Simulation summary

amorphous SiO2 with a free OH coverage of 1.4 per nm², ligand transfer O* + BF3 → O-BF2* + F*, which hands F to a top Si atom (originally bonded to 4 O), surface area of 1.45 nm² per cell; transition-state theory on RPBE//r²SCAN+rVV10 (remark: not checked against measurements; one patch of a glass that a learned potential made; the site is in a strained three-membered ring; the surface is metastable, as it has a lower form); common logarithm of the reaction frequency per free site in s⁻¹ at 150 °C, gas supplied at 1 Torr -5.3; common logarithm of the reaction frequency per free site in s⁻¹ at 250 °C, gas supplied at 1 Torr -4.1; common logarithm of the reaction frequency per free site in s⁻¹ at 350 °C, gas supplied at 1 Torr -3.2
hydrogen-passivated Ge(100)-2×1 surface with one hydrogen atom on each dimer atom, etch step (*Ge)2(*GeH)Ge(OCH3) + HF(g) → (*Ge)2GeF(OCH3) + *GeH2 (HF breaking the Ge-Ge dimer bond), simulation cell of 1.28 nm²; transition-state theory on HSE06-D3(BJ)//r²SCAN+rVV10 (remark: r2SCAN+rVV10 missed its lab check on barriers); decadic logarithm of the barrier-crossing frequency per vacant site in s⁻¹ from the gas at 1 Torr and 25 °C -14.4; decadic logarithm of the barrier-crossing frequency per vacant site in s⁻¹ from the gas at 1 Torr and 250 °C -6.8; decadic logarithm of the barrier-crossing frequency per vacant site in s⁻¹ from the gas at 1 Torr and 600 °C -2.6; base-10 logarithm of the first-order rate constant in s⁻¹ for reaction of the adsorbed reactant at 25 °C -13.0; base-10 logarithm of the first-order rate constant in s⁻¹ for reaction of the adsorbed reactant at 250 °C -1.8; base-10 logarithm of the first-order rate constant in s⁻¹ for reaction of the adsorbed reactant at 600 °C 4.2
stepped Si(001)-2x1:H surface, SB steps, rebonded edge structure, reaction Ge2H6(g) + H* → GeH3* + GeH4(g) (exchange with a surface group; the molecule's Ge atom gives one of its own H atoms to the leaving group, and takes the surface's) at a surface Si atom that is rebonded to a step, A = 4.73 nm² per surface cell; transition-state theory on rev-vdW-DF2//r²SCAN+rVV10 (remark: not checked against measurements); log10 of the number of barrier crossings per second per free site from the gas at 1 Torr, 400 °C -4.6; log10 of the number of barrier crossings per second per free site from the gas at 1 Torr, 600 °C -2.7; log10 of the number of barrier crossings per second per free site from the gas at 1 Torr, 800 °C -1.4; log10 of the number of barrier crossings per second per free site from the gas at 1 Torr, 1000 °C -0.6; log₁₀ of the first-order rate constant for reaction from the adsorbed state, in s⁻¹, at 400 °C 3.4; log₁₀ of the first-order rate constant for reaction from the adsorbed state, in s⁻¹, at 600 °C 5.8
monoclinic HfO2(-111) with hydroxyl coverages of 2.3 OH/nm² (terminal) and 2.3 OH/nm² (bridging), reaction Co(CO)3(NO) → Co(CO)2(NO)* + CO (neutral ligand's displacement), A = 1.31 nm² per surface cell; transition-state theory on rev-vdW-DF2//r²SCAN+rVV10 (remark: not checked against measurements; a higher saddle may lie on the way; the products lie above the transition state); log10 of the number of barrier crossings per second per free site from the gas at 1 Torr, 100 °C -5.9; log10 of the number of barrier crossings per second per free site from the gas at 1 Torr, 200 °C -4.5; log10 of the number of barrier crossings per second per free site from the gas at 1 Torr, 300 °C -3.6; log10 of the number of barrier crossings per second per free site from the gas at 1 Torr, 400 °C -2.9
amorphous Si3N4 surface with 4.3 F/nm² and 4.3 NH/nm², etch step H(g) → H (on the site's neighbour N), with none of the surface's bonds parted (the first reaction of H• near the Si-N back bond (to *NH) of (*N)2(*NH)SiF), near the site: one N that starts bonded to H at 1.01, Si at 1.69 and Si at 1.71 Å, 1.16 nm² cell; transition-state theory on rev-vdW-DF2//r²SCAN+rVV10 (remark: r2SCAN+rVV10 missed its lab check on barriers; another bond may react more easily; its edge-sharing tetrahedra may be unusually reactive; one patch of a glass that a learned potential made; one site of one small amorphous model; semilocal DFT tends to lower or remove radicals' barriers; the surface is metastable, as it has a lower form); decadic logarithm of the barrier-crossing frequency per vacant site in s⁻¹ from the gas at 1 Torr and 25 °C -3.3; decadic logarithm of the barrier-crossing frequency per vacant site in s⁻¹ from the gas at 1 Torr and 250 °C 0.2; decadic logarithm of the barrier-crossing frequency per vacant site in s⁻¹ from the gas at 1 Torr and 600 °C 2.0